Crystal & Space group & Method & Result \\
\hline
SnSbTe₂ & P4/mmm, no. 123 & r²SCAN+rVV10 & N(EF) including spin-orbit coupling 0.57 per eV per atom \\
Ag6AuGe & Amm2 & DFT (r2SCAN) & N(EF) including spin-orbit coupling 0.28 per eV per atom \\
TiMn4Pt15 & P4/mmm & DFT (r2SCAN) & N(EF) including spin-orbit coupling 0.74 per eV per atom; E_coh with spin-orbit coupling 5.32 eV per atom \\
MnNi₆Pt₅ & Cmmm, no. 65 & DFT (r2SCAN) & N(EF) including spin-orbit coupling 1.07 per eV per atom; E_coh with spin-orbit coupling 4.88 eV per atom \\
NiCu₂Au & P4/mmm, no. 123 & DFT (r2SCAN) & N(EF) including spin-orbit coupling 0.36 per eV per atom \\
ErPtGe₂ & Immm, no. 71 & DFT (r2SCAN) & N(EF) including spin-orbit coupling 0.26 per eV per atom \\
Bi2MgAlO6 & P21/c & DFT (r2SCAN) & N(EF) including spin-orbit coupling 0.41 per eV per atom \\
Hf₃Co₈Pd & R3m, no. 160 & DFT (r2SCAN) & N(EF) including spin-orbit coupling 0.84 per eV per atom \\